Simulation summary

compound; system; theory; remark; isotropic hyperfine parameter a for In-115 [MHz]; weakest principal hyperfine coupling to the indium-115 nucleus [MHz]; ¹¹⁵In hyperfine interaction along the principal axis of second-strongest coupling [MHz]; largest-magnitude eigenvalue of the In-115 hyperfine matrix [MHz]
amorphous-phase InGaZnO4; "In atom (neighbours O at 2.05, 2.07, 2.13, 2.15 and 2.20 Å; nearest metal Zn at 3.03 Å; 4.75 Å from the defect) at an O vacancy (charge +1; the missing O was bonded to 2 In and 2 Zn; nearest metals In at 2.1 Å, Zn at 2.4 Å, In at 2.4 Å, Zn at 2.8 Å and Zn at 3.8 Å)"; r²SCAN; "not checked against measurements; a learned potential made the glass; it may ionize in a larger cell; this method's Ga and In couplings were 30 to 70% too small in two measured radicals; the isotropic part lacks core polarization; this form is never the stable one in HSE06"; 201; 199; 200; 203